Simulation summary

Calculations on Ba5Bi2OTe in P4/mmm with SevenNet-0+D3(BJ) (machine-learned potential) (remark: without LO-TO splitting) yield a highest optical phonon frequency at Γ of 241 cm^-1.
Calculations on HgAlSbSe in R3m with PET-OMat-S (machine-learned potential) (remark: without LO-TO splitting) yield a highest optical phonon frequency at Γ of 334 cm^-1.
Calculations on Ti5Ge3C in P63/mcm with MACE-MPA-0 (machine-learned potential) (remark: without LO-TO splitting) yield a highest optical phonon frequency at Γ of 617 cm^-1.
With PET-OMat-S (machine-learned potential), we obtain for the chromium iridium germanide CrIr2Ge in Fm-3m (remark: without LO-TO splitting) a highest optical phonon frequency at Γ of 237 cm^-1.
Calculations on NiCuAl2 intermetallic in Cmme with GGA-PBEsol (remark: without LO-TO splitting) yield a highest optical phonon frequency at Γ of 444 cm^-1.
Calculations on Mg2Cd2SSe3 in P3m1 with MACE-MPA-0 (machine-learned potential) (remark: without LO-TO splitting) yield a highest optical phonon frequency at Γ of 335 cm^-1.
Calculations on LaPtPb2Si in I4mm with PET-OMat-S (machine-learned potential) (remark: without LO-TO splitting) yield a highest optical phonon frequency at Γ of 377 cm^-1.
With PET-OMat-S (machine-learned potential), we obtain for La2PtPd intermetallic in Pmc2_1 (remark: without LO-TO splitting) a highest optical phonon frequency at Γ of 130 cm^-1.
With PET-MAD-S 1.6 (machine-learned potential), we obtain for Cs2SF2Br4 in I4/mmm (remark: without LO-TO splitting) a highest optical phonon frequency at Γ of 431 cm^-1.
With MACE-MPA-0 (machine-learned potential), we obtain for W4Ni3 intermetallic in P6/mmm (remark: without LO-TO splitting) a highest optical phonon frequency at Γ of 290 cm^-1.
With MACE-MPA-0 (machine-learned potential), we obtain for CoRh2Pd2 intermetallic in I4/mmm (remark: without LO-TO splitting) a highest optical phonon frequency at Γ of 211 cm^-1.
Calculations on the zirconium copper phosphide Zr3CuP in Cmcm with PET-MAD-S 1.6 (machine-learned potential) (remark: without LO-TO splitting) yield a highest optical phonon frequency at Γ of 425 cm^-1.